| Formula | Symmetry | measured | Functional | Result |
|---|---|---|---|---|
| PdSiS | #29 | - | HSE12 | calculated bandgap 1.01 eV |
| CdSnP2 | #31 | CdSnP2 (chalcopyrite, I-42d): density = 4.853 g/cm³ (X-ray) | r2SCAN meta-GGA | volumetric mass density 4.720 g/cc; mean nearest-neighbour distance 2.492 angstrom |